[SCAN] Bi1 In4 N1 P2 (space group P3m1) (remark: doubtful): N(E) within ~0.2 eV of EF = 0.160 states/eV per atom
[DFT-LDA] FeNi5 (space group P-62m): N(E) within ~0.2 eV of EF = 1.042 states/eV per atom, spin polarization around the Fermi energy = -64.23 %, largest atomic spin magnetic moment = 2.515 μ_B
[DFT-LDA] Co1 Mn8 (space group I4/mmm) (remark: not the ground state; doubtful): N(E) within ~0.2 eV of EF = 1.596 states/eV per atom
[DFT-LDA] Mg1 Sn1 Ti2 (space group P4/mmm): N(E) within ~0.2 eV of EF = 1.062 states/eV per atom, average band velocity magnitude at EF = 2.939 10⁵ m/s
[PBEsol+SOC] Mo1 Zr3 (space group Immm): N(E) within ~0.2 eV of EF = 1.074 states/eV per atom
[PBEsol+U] O2 Ti3 V1 Zr2 (space group Imm2), -3.6% uniaxial strain along [010]: N(E) within ~0.2 eV of EF = 0.602 states/eV per atom
[GGA-PBEsol] Au1 Cu1 Pd2 V6 (space group Amm2), -1% uniaxial strain along [001]: N(E) within ~0.2 eV of EF = 0.854 states/eV per atom, total energy per atom referenced to zero strain = 0.244 meV per atom, uniaxial stress (+ tensile, − compressive) = -0.820 GPa
[GGA-PBEsol] Cu3 W1 (space group Pmm2), on the lattice of WAl3: N(E) within ~0.2 eV of EF = 0.800 states/eV per atom, average band velocity magnitude at EF = 2.731 10⁵ m/s, direction-averaged Drude plasma frequency = 3.849 eV, direction-averaged ρλ = 12.80 10⁻¹⁶ Ω m²
[r2SCAN meta-GGA] TiNb5 (space group Cmmm), at 2.5 GPa: N(E) within ~0.2 eV of EF = 1.444 states/eV per atom
[GGA-PBEsol] Cu2NiGeS4 (space group I-4): N(E) within ~0.2 eV of EF = 0.720 states/eV per atom
[r2SCAN meta-GGA] Au4Al3 (space group I4/mmm), +1.8% shear strain between [110] and [001]: N(E) within ~0.2 eV of EF = 0.145 states/eV per atom, total energy per atom referenced to zero strain = 0.675 meV per atom, shearing stress (τ) = 0.756 GPa
[HSE06 hybrid DFT] W2Ru5Ir (space group Amm2): N(E) within ~0.2 eV of EF = 0.613 states/eV per atom